Task: estimate the r2SCAN+rVV10 result for In2Al2GeTe4 (C2).
Answer: formation energy -0.41 eV/atom